Computed values

compound & symmetry & theory & ΔH$_f$ [eV per atom] \\
\hline
tetragonal Ca$_2$AgGe & #123 & SevenNet-l3i5 (machine-learned potential) & -0.47 \\